DFT results

When the FNO adsorption complex on clean Cu(111) (coverage 1.14 per nm², reacted: split into F (on Cu) and NO (on Cu), 1 F-N bond opened) is calculated with rev-vdW-DF2, the shortest bond from adsorbate N to surface Cu is 1.98 Å.